Computed values

With r2SCAN+rVV10, we obtain for BiZnCa2As (P21/m, #11) an occupation n_3d per Zn atom of 10, a barycentre of the filled part of the Zn 3d band referenced to the valence band edge Ev of -7.73 eV, an occupation n_6s per Bi atom of 1.9, a barycentre of the filled part of the Bi 6s band referenced to the valence band edge Ev of -11.11 eV, an occupation n_6p per Bi atom of 4.7 and a barycentre of the filled part of the Bi 6p band referenced to the valence band edge Ev of -2.32 eV.
With r2SCAN, we obtain for Mn23B6 (Fm-3m, #225) an average partial charge on manganese by Bader partitioning of 0.30 e and an average partial charge on boron by Bader partitioning of -1.16 e.
Calculations on Pu2TlO6 (P312, #149) with r2SCAN+U yield an average partial charge on thallium by Bader partitioning of 1.65 e, an average partial charge on plutonium by Bader partitioning of 2.52 e and an average partial charge on oxygen by Bader partitioning of -1.12 e.
With r2SCAN+rVV10, we obtain for AgRb2BrCl3 (Amm2, #38) a Vzz at the Rb nucleus of 0.58 ×10²¹ V/m², an EFG asymmetry parameter η at the Rb site of 0.61, an absolute value of the nuclear quadrupole coupling constant of rubidium of 1.89 MHz, a frequency of the uppermost Rb NQR line of 1.00 MHz, a Vzz at the Ag nucleus of 6.35 ×10²¹ V/m² and an EFG asymmetry parameter η at the Ag site of 0.12.
Calculations on ordered YZn2Ga0.5Al1.5 (P-4m2, #115) with r2SCAN yield an average atomic basin volume of yttrium from Bader analysis of 16.8 Å³, an average atomic basin volume of zinc from Bader analysis of 22.1 Å³, an average atomic basin volume of gallium from Bader analysis of 19.9 Å³ and an average atomic basin volume of aluminum from Bader analysis of 13.3 Å³.
Calculations on Ca4SiN4 (P21/c, #14) with r2SCAN shifted to the HSE06 gap yield a calculated blueshift of the absorption onset from the bandgap of 0.38 eV, a photon energy hν at the 10 per micron onset of direct absorption of 3.33 eV, an α at 589 nm (direct transitions only) of 0.00 per μm and a theoretical maximum power conversion efficiency of a 0.5 μm thick solar cell from direct absorption of 6.8 %.
Calculations on AgPdSe3 (C2/m) with r2SCAN yield an average partial charge on silver by Bader partitioning of 0.32 e, an average partial charge on palladium by Bader partitioning of 0.25 e and an average partial charge on selenium by Bader partitioning of -0.19 e.
With r2SCAN, we obtain for HfLaSbO6 (P-31c, #163) an energy above hull (E_hull) of 36 meV atom⁻¹, a cohesive energy (E_coh) of 6.27 eV per atom, a density of 6.85 g/cm3 and a formation energy with SOC of -2.946 eV per atom.
Calculations on CuSr2SbS5 (Cmc21, #36) with r2SCAN shifted to the HSE06 gap yield a long-wavelength refractive index of 4.38, an optical permittivity ε_opt of 19.2, an optical constant n at 589 nm of 2.35, a zero-frequency electronic birefringence Δn(0) of 1.711, a birefringence at a wavelength of 589 nm of 0.338 and a photon energy hν at the 1 per micron onset of direct absorption of 0.50 eV.
With HSE06, we obtain for CuErGe (P63mc, #186) (remark: 4f levels left out) a calculated Eg of 0.00 eV.
With r2SCAN, we obtain for ordered CaPt2In0.5Al1.5 (P-4m2, #115) a hyperbolic window width of 0.00 eV and a mean imaginary dielectric constant ε₂ due to interband transitions at wavelengths of 800 to 2500 nm of 46.
With r2SCAN, we obtain for IrRuHfMg (F-43m, #216) an elastic shear modulus of 88.1 GPa, an E of 228 GPa, a Poisson's ratio σ of 0.30, a density of 13 g/cm3, a bulk modulus −V(∂P/∂V) of 187 GPa and a Ranganathan–Ostoja-Starzewski anisotropy index of 0.00.
With r2SCAN, we obtain for NpCuF6 (I4/m, #87) an effective mass of conduction electrons within the a–b plane of 3.0 m₀.
Calculations on Ba2S (P4/nmm, #129) with r2SCAN+rVV10 yield an elastic stiffness C11 of 46.0 GPa, an elastic stiffness C12 of 20.2 GPa, an elastic stiffness C13 of 10.2 GPa, an elastic stiffness C33 of 33.5 GPa, an elastic stiffness C44 of 12.1 GPa and an elastic stiffness C66 of 21.2 GPa.
Calculations on SnAu9Ca2 (R-3m, #166) with r2SCAN yield a N(EF) including spin-orbit coupling of 0.26 per eV per atom.
Calculations on In2PtMg6 (P-62m, #189) with r2SCAN yield a 450 nm reflectance of 74 %, a 550 nm reflectance of 75 %, a 633 nm reflectance of 77 % and a 650 nm reflectance of 77 %.